orthorhombic Ba5SSe4 (Immm, orthorhombic) by SevenNet-0 (machine-learned potential) (remark: without LO-TO splitting) → highest Γ-point phonon frequency 193 cm⁻¹